{"formula": "Ru3CuSi2", "sg": "P4/mmm", "xc": "SCAN", "average DOS within approximately ±0.2 eV of the Fermi level [states/eV per atom]": 0.730}
{"formula": "Cu3AsTe2Se2", "sg": "C2", "case": "+1% uniaxial strain along [001]", "xc": "DFT-PBEsol", "average DOS within approximately ±0.2 eV of the Fermi level [states/eV per atom]": 0.365, "strain energy E_s [meV atom⁻¹]": 0.304, "σ_uniaxial (tensile > 0) [GPa]": 0.398}
{"formula": "SrHfPd2", "sg": "P4/mmm", "xc": "DFT-r2SCAN", "average DOS within approximately ±0.2 eV of the Fermi level [states/eV per atom]": 0.569, "mean carrier speed at the Fermi energy [10⁵ m/s]": 4.656}
{"formula": "Zr4AlC2As", "sg": "P-6m2", "xc": "SG4", "average DOS within approximately ±0.2 eV of the Fermi level [states/eV per atom]": 0.511}
{"formula": "PbSiC3", "sg": "R-3m", "xc": "rVV10", "average DOS within approximately ±0.2 eV of the Fermi level [states/eV per atom]": 0.134}
{"formula": "HfTi2Te6", "sg": "P-31m", "xc": "rVV10", "average DOS within approximately ±0.2 eV of the Fermi level [states/eV per atom]": 0.503, "Voigt–Reuss–Hill shear modulus [GPa]": 19.18, "E_Hill [GPa]": 48.10, "C11 [GPa]": 73.59, "C12 [GPa]": 20.13, "C13 [GPa]": 17.15}
{"formula": "NbSn2", "sg": "I4/mcm", "xc": "DFT-PBEsol", "average DOS within approximately ±0.2 eV of the Fermi level [states/eV per atom]": 0.624, "directionally averaged bare plasma frequency [eV]": 4.829, "intraband plasma frequency ω_p (E ∥ ab) [eV]": 4.579, "Drude plasma energy ħω_p along the c axis [eV]": 5.295, "direction-averaged ρλ [10⁻¹⁶ Ω m²]": 11.99, "in-plane ρλ product [10⁻¹⁶ Ω m²]": 13.37}
{"formula": "Rh5Sn", "sg": "Cmmm", "xc": "DFT-HSE06", "average DOS within approximately ±0.2 eV of the Fermi level [states/eV per atom]": 0.710}
{"formula": "Ti4CuZn", "sg": "P4/mmm", "xc": "DFT (LDA)", "average DOS within approximately ±0.2 eV of the Fermi level [states/eV per atom]": 0.924}
{"formula": "PdCu2", "sg": "C2/m", "case": "at 2 GPa", "xc": "r2SCAN+D3(BJ)", "average DOS within approximately ±0.2 eV of the Fermi level [states/eV per atom]": 0.303}
{"formula": "TiTaHfRu3", "sg": "P3m1", "case": "on the lattice of TiTaNbRu3", "xc": "SOGGA", "average DOS within approximately ±0.2 eV of the Fermi level [states/eV per atom]": 0.579}
{"formula": "SrAg3Ga", "sg": "I4mm", "xc": "optB88-vdW", "average DOS within approximately ±0.2 eV of the Fermi level [states/eV per atom]": 0.470}
{"formula": "AgGePSe", "sg": "R3m", "xc": "HSE12s", "average DOS within approximately ±0.2 eV of the Fermi level [states/eV per atom]": 0.052}
{"formula": "HfZrAg", "sg": "P4/nmm", "xc": "WC", "average DOS within approximately ±0.2 eV of the Fermi level [states/eV per atom]": 0.963}
{"formula": "Sc3PtNi2", "sg": "P4/mmm", "xc": "vdW-DF3-opt2", "average DOS within approximately ±0.2 eV of the Fermi level [states/eV per atom]": 0.607}
{"formula": "Hf2Ti2O", "sg": "P4/mmm", "case": "on the lattice of Hf2Zr2O", "xc": "DFT-PBEsol", "average DOS within approximately ±0.2 eV of the Fermi level [states/eV per atom]": 0.878}